{"formula": "CuFeScIrO5", "sg": "P3m1", "xc": "r2SCAN", "density [g/cm³]": 6.88, "energy of cohesion [eV atom⁻¹]": 5.53}
{"formula": "SrSc2TiS6", "sg": "R-3", "xc": "r2SCAN", "density [g/cm³]": 2.84, "formation energy ΔEcp relative to the most competing phases [meV/atom]": 30, "energy of cohesion [eV atom⁻¹]": 5.26}
{"formula": "BiAlO3", "sg": "Cm", "case": "wavelength: 532", "xc": "HSE06 with independent particles", "HSE06 absorption coefficient at 532 nm [per μm]": 0, "ε∞ (HSE06-IPA)": 4.83, "Vd (HSE06 bands)": 23.3}
{"formula": "CuMg2GaS4", "sg": "I-42m", "xc": "r2SCAN", "density [g/cm³]": 3.13, "formation energy ΔEcp relative to the most competing phases [meV/atom]": 38, "energy of cohesion [eV atom⁻¹]": 3.90}
{"formula": "Co2B6O9F3(NO3)", "sg": "R-3", "xc": "r2SCAN+U+rVV10", "remark": "the magnetic order is undecided", "total magnetic moment per atom [Bohr magnetons per atom]": 0.25}
{"formula": "Ti8RuCu2Te", "sg": "P-1", "xc": "HSE06+D3", "density [g/cm³]": 6.80}
{"formula": "LaMoN3(10-14)", "sg": "R3c", "xc": "PBEsol", "remark": "may be polar", "surface energy γ [J/m^2]": 2.09}
{"formula": "FeScRuO5", "sg": "C2/m", "xc": "r2SCAN+U", "maximum atomic magnetic moment μ_max [Bohr magnetons]": 3.79, "μ_0M_s [T]": 0.00, "energy gain of the FM state over the most stable alternative spin configuration [meV per magnetic atom]": -34}
{"formula": "Heusler Pd2TiSn", "sg": "Fm-3m", "xc": "r2SCAN", "total magnetic moment per atom [Bohr magnetons per atom]": 0.00}
{"formula": "potassium dithioferrate (KFeS2)", "sg": "C2/c", "case": "(010)-oriented surface", "xc": "r2SCAN", "surface energy γ [J/m^2]": 0.13}
{"formula": "InGeSi", "sg": "P-3m1", "xc": "r2SCAN", "cell volume per atom [Å³/atom]": 23.6}
{"formula": "MgSb5", "sg": "C2/m", "xc": "r2SCAN+rVV10", "total magnetic moment per atom [Bohr magnetons per atom]": 0.00}
{"formula": "TiCu4As2P2", "sg": "R-3m", "xc": "r2SCAN+rVV10", "cell volume per atom [Å³/atom]": 15.6}
{"formula": "Nd2Tb4O8(O2)", "sg": "P21/c", "xc": "r2SCAN+rVV10", "remark": "4f moments left out", "total magnetic moment per atom [Bohr magnetons per atom]": 0.00}
{"formula": "Cu2CSe3", "sg": "P2", "xc": "r2SCAN+rVV10", "density [g/cm³]": 5.86, "formation energy ΔEcp relative to the most competing phases [meV/atom]": 112, "energy of cohesion [eV atom⁻¹]": 4.04, "Fermi-level density of states [per eV per atom]": 0.43}
{"formula": "AlHf2O3", "sg": "Amm2", "xc": "r2SCAN", "density [g/cm³]": 7.98, "formation energy ΔEcp relative to the most competing phases [meV/atom]": 98, "energy of cohesion [eV atom⁻¹]": 7.02, "Fermi-level density of states [per eV per atom]": 0.13}
{"formula": "CaAg2Si", "sg": "Cmcm", "xc": "r2SCAN", "formation enthalpy [eV atom⁻¹]": -0.23}
{"formula": "GaBi", "sg": "Pnnm", "xc": "r2SCAN+rVV10", "density [g/cm³]": 7.57, "energy of cohesion [eV atom⁻¹]": 2.72, "Fermi-level density of states [per eV per atom]": 0.049}
{"formula": "WRu3", "sg": "Pmma", "xc": "r2SCAN", "total magnetic moment per atom [Bohr magnetons per atom]": 0.00}
{"formula": "WS4", "sg": "P-1", "xc": "r2SCAN+rVV10", "density [g/cm³]": 5.12, "formation energy ΔEcp relative to the most competing phases [meV/atom]": 135, "energy of cohesion [eV atom⁻¹]": 4.56}
{"formula": "CaFeScO4", "sg": "P21/m", "xc": "r2SCAN+U", "maximum atomic magnetic moment μ_max [Bohr magnetons]": 3.99, "energy gain of the FM state over the most stable alternative spin configuration [meV per magnetic atom]": -34}
{"formula": "Mg4TaN4", "sg": "C2", "xc": "r2SCAN", "density [g/cm³]": 5.22, "formation energy ΔEcp relative to the most competing phases [meV/atom]": 47, "energy of cohesion [eV atom⁻¹]": 4.86, "Fermi-level density of states [per eV per atom]": 0.07}
{"formula": "Na7VO6", "sg": "P213", "xc": "r2SCANh", "formation enthalpy [eV atom⁻¹]": -1.89}
{"formula": "LaMn4C4", "sg": "Cm", "xc": "r2SCAN", "total magnetic moment per atom [Bohr magnetons per atom]": 0.67}
{"formula": "Ti3OsReO10", "sg": "P-421m", "xc": "r2SCAN+U", "total magnetic moment per atom [Bohr magnetons per atom]": 0.00}
{"formula": "V2GeN", "sg": "P63/mmc", "xc": "r2SCAN", "maximum atomic magnetic moment μ_max [Bohr magnetons]": 1.00, "μ_0M_s [T]": 0.00, "Fermi-level spin polarization magnitude [%]": 0.00, "energy gain of the FM state over the most stable alternative spin configuration [meV per magnetic atom]": -45}
{"formula": "BiPtRhIrO6", "sg": "Cccm", "xc": "r2SCAN", "cell volume per atom [Å³/atom]": 12.1}
{"formula": "niobium monofluoride (NbF)", "sg": "C2/m", "xc": "r2SCAN+rVV10", "total magnetic moment per atom [Bohr magnetons per atom]": 0.00}
{"formula": "Cu2IrO4", "sg": "Fd-3m", "xc": "r2SCAN", "cell volume per atom [Å³/atom]": 10.8}
{"formula": "La4Ti2TcO12", "sg": "R-3", "xc": "r2SCAN+U", "cell volume per atom [Å³/atom]": 12.5}
{"formula": "CuAl2SbO6", "sg": "I41/amd", "xc": "r2SCAN+rVV10", "density [g/cm³]": 5.09, "formation energy ΔEcp relative to the most competing phases [meV/atom]": 247, "energy of cohesion [eV atom⁻¹]": 5.27}
{"formula": "LiCd2InTe4", "sg": "Pmn21", "xc": "HSE06", "calculated lowest direct bandgap [eV]": 1.98, "density [g/cm³]": 5.19}